Computed values

[r²SCAN] DyGa₃Ge₃ in R3, temperature: 300, doping: 21 (remark: 4f levels left out): electron conductivity effective mass at n = 10²¹ cm⁻³ and 300 K = 0.41 m_e, Nv*K* at 300 K for an electron density of 10²¹ cm⁻³ = 4.8, dual-sign Seebeck coefficient at 300 K = 0 μV K⁻¹